First-principles data

PET-OMat-S (machine-learned potential) run on TaHfS₃Te in P3m1 (remark: doubtful: it includes the strain energy of another functional's geometry) finished: E_f = -1.05 eV/atom
r2SCAN meta-GGA run on CuPbO₂ in Cmmm finished: softest optical mode frequency at q = 0 (negative if unstable) = -74.35 1/cm
r2SCAN meta-GGA run on CoMo₂Ti in Imm2, +−+− spin arrangement finished: magnetic moment = 0.00 Bohr magnetons per atom
TASK run on Ca₄Sb₂S in I4̄2d finished: computed energy band gap = 2.21 eV
r²SCAN+D3(BJ) run on bismuthinite (Bi2S3) in Pnma, -1% uniaxial strain along [001] finished: longest Bi–neighbour distance in the first coordination sphere = 3.407 Å, average strain perpendicular to the loading direction = 0.272 %
HSE06 hybrid DFT run on MgLaYAl in P4/nmm finished: computed energy band gap = 0.00 eV
r2SCAN meta-GGA run on silver disilicate (Ag₆Si₂O₇) in P2/c finished: cell parameter a = 7.949 Å, cell parameter along the b axis = 5.288 Å, c lattice constant = 10.59 Å, density ρ = 6.718 g/cm3, nearest-neighbor distance averaged over all atoms = 1.875 Å, cell angle beta (conventional cell) = 115.1 degrees; vs measured: density = 6.58 g/cm³ (monoclinic, single crystal)
MS2 run on Al₄CuRu in C2/m finished: computed energy band gap = 0.00 eV
DFT (PBEsol) run on FeLuSi in I4/mmm finished: density ρ = 8.821 g/cm3, nearest-neighbor distance averaged over all atoms = 2.490 Å, cell parameter a = 3.907 Å, c lattice constant = 12.77 Å, minimum distance from Fe to any other atom = 2.352 Å
HSE06 hybrid DFT run on FeCo4Pt in P6/mmm (remark: doubtful: it includes the strain energy of another functional's geometry) finished: E_f = -0.25 eV/atom
BEEF-vdW run on Cu₂Ga₂Sr₃O₅Se₂ in I4/mmm finished: cell volume per atom = 15.7 Å³ per atom
r2SCAN meta-GGA run on PtCo₃V₂ in C2 (remark: doubtful) finished: magnetic moment = 0.53 Bohr magnetons per atom